| formula | space group | case | theory | remark | result |
|---|---|---|---|---|---|
| InGaZnO4 | - | recoiling O atom, layered, Ga/Zn-ordered structure, axes b < a < c, bonded to 1 Ga and 3 In, 182-atom cell at 0 K, kicked along [-0.05 1 0.05], 39° from pointing at a bonded neighbour, on a line that passes 0.5 Å from the O atom 3.3 Å ahead, one trajectory after a recoil of 15.7 eV | r2SCAN | not checked against measurements; may be off, as a trajectory didn't conserve energy well; may depend on the k-points and the cell's size | excess potential energy ΔE_pot over the pristine lattice at the trajectory's highest-energy snapshot 11.72 eV |
| WS2 | - | recoiling W atom, 2H polytype, bonded to 6 S, 150-atom cell at 0 K, at r2SCAN+rVV10's lattice, kicked along [-1 0.73 0.27 -0.02], 55° from pointing at a bonded neighbour, on a line that passes 0.8 Å from the W atom 3.1 Å ahead, one trajectory after a recoil of 51.4 eV | RPBE on r²SCAN geometries | not checked against measurements | excess potential energy ΔE_pot over the pristine lattice at the trajectory's highest-energy snapshot 38.07 eV |
| GaN | P63mc | recoiling Ga atom, wurtzite structure, bonded to 4 N, 192-atom cell at 0 K, kicked along [-0.7 1 -0.3 0.12], 50° from pointing at a bonded neighbour, on a line that passes 0.8 Å from the Ga atom 3.1 Å ahead, one trajectory after a recoil of 35.7 eV | r2SCAN | not checked against measurements | excess potential energy ΔE_pot over the pristine lattice at the trajectory's highest-energy snapshot 27.45 eV |
| aluminum arsenide (AlAs) | F-43m | PKA on the As sublattice, bonded to 4 Al, 144-atom cell at 0 K, kicked about 3° off [111], 68° from pointing at a bonded neighbour, on a line that passes 2.1 Å from the Al atom 4.2 Å ahead, one trajectory after a recoil of 14.3 eV | r2SCAN | not checked against measurements | excess potential energy ΔE_pot over the pristine lattice at the trajectory's highest-energy snapshot 12.05 eV |
| Si2N2O | - | recoiling Si atom, sinoite structure, axes c < b < a, bonded to 3 N and 1 O, 200-atom cell at 0 K, kicked about 3° off [001], 12° from pointing at a bonded neighbour, on a line that passes 0.2 Å from the Si atom 4.8 Å ahead, one trajectory after a recoil of 22.6 eV | r²SCAN molecular dynamics | - | potential energy relative to the perfect crystal at 3.61 fs 5.67 eV; potential energy relative to the perfect crystal at 5.45 fs 10.09 eV; potential energy relative to the perfect crystal at 7.49 fs 9.03 eV; potential energy relative to the perfect crystal at 11.2 fs 9.36 eV; potential energy relative to the perfect crystal at 16.95 fs 13.65 eV; potential energy relative to the perfect crystal at 25.17 fs 15.59 eV |
| antimony(III) telluride (Sb2Te3) | - | PKA on the Sb sublattice, tetradymite structure, bonded to 6 Te, 140-atom cell at 0 K, at r2SCAN+rVV10's lattice, kicked about 3° off [000-1], 49° from pointing at a bonded neighbour, on a line that passes 2.3 Å from the Sb atom 4.0 Å ahead, one trajectory after a recoil of 5.76 eV | RPBE on r²SCAN geometries | not checked against measurements | excess potential energy ΔE_pot over the pristine lattice at the trajectory's highest-energy snapshot 4.69 eV |
| BN | F-43m | recoiling N atom, bonded to 4 B, 184-atom cell at 0 K, kicked about 3° off [-1-1-1], 3° from pointing at a bonded neighbour, on a line that passes 0.1 Å from the B atom 1.6 Å ahead, one trajectory after a recoil of 97.2 eV | r²SCAN molecular dynamics | - | potential energy relative to the perfect crystal at 2.48 fs 41.16 eV; potential energy relative to the perfect crystal at 3.53 fs 41.01 eV; potential energy relative to the perfect crystal at 5.2 fs 20.87 eV; potential energy relative to the perfect crystal at 7.71 fs 28.46 eV; potential energy relative to the perfect crystal at 11.39 fs 29.13 eV; potential energy relative to the perfect crystal at 17.09 fs 38.94 eV |
| aluminum antimonide (AlSb) | F-43m | PKA on the Sb sublattice, bonded to 4 Al, 144-atom cell at 0 K, kicked along [-0.08 -1 -0.75], 33° from pointing at a bonded neighbour, on a line that passes 0.7 Å from the Sb atom 4.3 Å ahead, one trajectory after a recoil of 24.8 eV | r²SCAN molecular dynamics | - | potential energy relative to the perfect crystal at 8.43 fs 1.34 eV; potential energy relative to the perfect crystal at 10.27 fs 1.97 eV; potential energy relative to the perfect crystal at 16.02 fs 3.95 eV; potential energy relative to the perfect crystal at 24.36 fs 4.70 eV; potential energy relative to the perfect crystal at 34.54 fs 6.13 eV; potential energy relative to the perfect crystal at 50.97 fs 11.87 eV |
| MoS2 | - | recoiling Mo atom, 2H polytype, bonded to 6 S, 150-atom cell at 0 K, at r2SCAN+rVV10's lattice, kicked along [-1 0.73 0.27 -0.02], 55° from pointing at a bonded neighbour, on a line that passes 0.8 Å from the Mo atom 3.1 Å ahead, one trajectory after a recoil of 42.8 eV | RPBE on r²SCAN geometries | not checked against measurements | excess potential energy ΔE_pot over the pristine lattice at the trajectory's highest-energy snapshot 31.20 eV |
| gallium antimonide (GaSb) | F-43m | PKA on the Sb sublattice, bonded to 4 Ga, 144-atom cell at 0 K, kicked along [-0.2 -1 -0.57], 29° from pointing at a bonded neighbour, on a line that passes 1.3 Å from the Ga atom 2.3 Å ahead, one trajectory after a recoil of 14.3 eV | r²SCAN molecular dynamics | - | potential energy relative to the perfect crystal at 7.58 fs 0.67 eV; potential energy relative to the perfect crystal at 10 fs 1.20 eV; potential energy relative to the perfect crystal at 15.01 fs 2.69 eV; potential energy relative to the perfect crystal at 23.38 fs 4.94 eV; potential energy relative to the perfect crystal at 33.57 fs 4.59 eV; potential energy relative to the perfect crystal at 52.34 fs 5.27 eV |
| GaP | F-43m | recoiling P atom, bonded to 4 Ga, 144-atom cell at 0 K, kicked about 3° off [110], 33° from pointing at a bonded neighbour, on a line that passes 0.2 Å from the P atom 3.9 Å ahead, one trajectory after a recoil of 15.7 eV | r²SCAN molecular dynamics | - | potential energy relative to the perfect crystal at 3.43 fs 0.79 eV; potential energy relative to the perfect crystal at 5.79 fs 2.33 eV; potential energy relative to the perfect crystal at 8.31 fs 4.63 eV; potential energy relative to the perfect crystal at 12.7 fs 7.06 eV; potential energy relative to the perfect crystal at 17.69 fs 5.19 eV; potential energy relative to the perfect crystal at 25.9 fs 5.72 eV |
| ordered In0.5Ga0.5As | - | PKA on the Ga sublattice, CuAu-ordered zinc blende structure, bonded to 4 As, 144-atom cell at 0 K, kicked along [0.33 -1 -0.5], 25° from pointing at a bonded neighbour, on a line that passes 1.0 Å from the As atom 2.3 Å ahead, one trajectory after a recoil of 11.9 eV | r²SCAN molecular dynamics | - | potential energy relative to the perfect crystal at 57.13 fs 5.31 eV; potential energy relative to the perfect crystal at 90.4 fs 7.88 eV; potential energy relative to the perfect crystal at 131.74 fs 9.31 eV; potential energy relative to the perfect crystal at 199.24 fs 9.60 eV; potential energy relative to the perfect crystal at 290.06 fs 6.11 eV; potential energy relative to the perfect crystal at 436.63 fs 7.09 eV |